With PET-OMat-S (machine-learned potential), we obtain for Cu8Ag [I4/mmm] a GH of 41.57 GPa, an aggregate Young's modulus Y (VRH) of 112.9 GPa, an elastic stiffness coefficient c11 of 200.2 GPa, an elastic stiffness coefficient c12 of 79.18 GPa, an elastic stiffness coefficient c13 of 119.5 GPa and an elastic stiffness coefficient c33 of 160.5 GPa.

With PET-OMAD-S (machine-learned potential), we obtain for TiPdAu [I4mm] a GH of 49.34 GPa, an aggregate Young's modulus Y (VRH) of 135.0 GPa, an elastic stiffness coefficient c11 of 195.2 GPa, an elastic stiffness coefficient c12 of 179.8 GPa, an elastic stiffness coefficient c13 of 126.4 GPa and an elastic stiffness coefficient c33 of 286.0 GPa.

Calculations on CdHg4Te5 [R3m] with PET-MAD-S 1.6 (machine-learned potential) yield a GH of 8.65 GPa, an aggregate Young's modulus Y (VRH) of 24.12 GPa, an elastic stiffness coefficient c11 of 54.85 GPa, an elastic stiffness coefficient c12 of 31.55 GPa, an elastic stiffness coefficient c13 of 27.01 GPa and an elastic stiffness coefficient c33 of 59.63 GPa. As measured, Hg0.8Cd0.2Te (alloy, F-43m) has a Young's modulus of 48.1 GPa (single crystal, (111) face, Bridgman-grown).

With PET-OMat-S (machine-learned potential), we obtain for Sc2WMo [P4mm] a GH of 53.27 GPa, an aggregate Young's modulus Y (VRH) of 134.7 GPa, an elastic stiffness coefficient c11 of 220.8 GPa, an elastic stiffness coefficient c12 of 62.49 GPa, an elastic stiffness coefficient c13 of 53.22 GPa and an elastic stiffness coefficient c33 of 118.6 GPa.

With PET-MAD-S 1.6 (machine-learned potential), we obtain for Ga4AlP3As2 [R3m] a GH of 44.97 GPa, an aggregate Young's modulus Y (VRH) of 111.7 GPa, an elastic stiffness coefficient c11 of 140.3 GPa, an elastic stiffness coefficient c12 of 42.24 GPa, an elastic stiffness coefficient c13 of 33.42 GPa and an elastic stiffness coefficient c33 of 150.6 GPa.

With PET-OMat-S (machine-learned potential), we obtain for CuAgCdSnS2Se2 [P1] a GH of 17.45 GPa, an aggregate Young's modulus Y (VRH) of 47.10 GPa, a highest zone-center phonon frequency of the computed cell of 299.1 1/cm, an Ag2CdSnS2Se2–Cu2CdSnS2Se2 mixing energy (C2 endmembers as reference) of -0.757 meV per atom, a νH of 0.349 and a polycrystalline longitudinal sound velocity of 3.821 km s⁻¹.

With PBEsol, we obtain for Zn5S2Te3 [Imm2] a GH of 27.40 GPa, an aggregate Young's modulus Y (VRH) of 71.02 GPa, a highest zone-center phonon frequency of the computed cell of 300.1 1/cm, a νH of 0.296, a polycrystalline longitudinal sound velocity of 4.214 km s⁻¹ and a transverse acoustic velocity vT in polycrystalline form of 2.268 km s⁻¹.

With PET-OMat-S (machine-learned potential), we obtain for TaZrWMo [P4mm] a GH of 37.98 GPa, an aggregate Young's modulus Y (VRH) of 106.5 GPa, an elastic stiffness coefficient c11 of 264.3 GPa, an elastic stiffness coefficient c12 of 146.0 GPa, an elastic stiffness coefficient c13 of 138.0 GPa and an elastic stiffness coefficient c33 of 250.0 GPa.

With SevenNet-0 (machine-learned potential), we obtain for FeAlGa [Fdd2] a GH of 33.94 GPa, an aggregate Young's modulus Y (VRH) of 93.31 GPa, a highest zone-center phonon frequency of the computed cell of 327.5 1/cm, a FeAl2–FeGa2 mixing energy (Fddd endmembers as reference) of -24.91 meV per atom, a νH of 0.375 and a polycrystalline longitudinal sound velocity of 5.102 km s⁻¹.

With PET-OMat-S+D3(BJ) (machine-learned potential), we obtain for In6As5Sb [Pmm2] a GH of 23.25 GPa, an aggregate Young's modulus Y (VRH) of 60.52 GPa, a νH of 0.302, a Vickers hardness HV from an empirical formula of 3.510 GPa, a polycrystalline longitudinal sound velocity of 3.845 km s⁻¹ and a transverse acoustic velocity vT in polycrystalline form of 2.049 km s⁻¹.

With PBEsol, we obtain for Sc6Ga2C [Fm-3m] a GH of 58.50 GPa, an aggregate Young's modulus Y (VRH) of 141.4 GPa, an elastic stiffness coefficient c11 of 147.2 GPa, an elastic stiffness coefficient c12 of 47.68 GPa, an elastic stiffness coefficient c44 of 65.19 GPa and a νH of 0.208.

With PET-OMAD-S (machine-learned potential), we obtain for AgNa2YCl6 [R3] a GH of 7.26 GPa, an aggregate Young's modulus Y (VRH) of 20.05 GPa, an elastic stiffness coefficient c11 of 38.96 GPa, an elastic stiffness coefficient c12 of 24.70 GPa, an elastic stiffness coefficient c13 of 22.53 GPa and an elastic stiffness coefficient c33 of 35.88 GPa.

With SevenNet-0 (machine-learned potential), we obtain for TiV2Sb [P42/mmc] a GH of 50.96 GPa, an aggregate Young's modulus Y (VRH) of 137.6 GPa, an elastic stiffness coefficient c11 of 257.2 GPa, an elastic stiffness coefficient c12 of 124.2 GPa, an elastic stiffness coefficient c13 of 105.2 GPa and an elastic stiffness coefficient c33 of 208.0 GPa.

Calculations on Sc2RhPt [P4/mmm] with MACE-MPA-0 (machine-learned potential) yield a GH of 46.20 GPa, an aggregate Young's modulus Y (VRH) of 124.4 GPa, an elastic stiffness coefficient c11 of 182.5 GPa, an elastic stiffness coefficient c12 of 108.9 GPa, an elastic stiffness coefficient c13 of 113.3 GPa and an elastic stiffness coefficient c33 of 181.2 GPa.

With GFN1-xTB (tight binding), we obtain for SnGeSi4 [P3m1] a GH of 33.06 GPa, an aggregate Young's modulus Y (VRH) of 86.27 GPa, an elastic stiffness coefficient c11 of 117.9 GPa, an elastic stiffness coefficient c12 of 51.06 GPa, an elastic stiffness coefficient c13 of 45.52 GPa and an elastic stiffness coefficient c33 of 144.9 GPa.

Calculations on NbWB2 [Pmc21] with PET-OMat-S (machine-learned potential) yield a GH of 174.5 GPa, an aggregate Young's modulus Y (VRH) of 436.5 GPa, a νH of 0.251, a polycrystalline longitudinal sound velocity of 6.822 km s⁻¹, a transverse acoustic velocity vT in polycrystalline form of 3.936 km s⁻¹ and a Debye temperature from elastic constants of 585.1 K.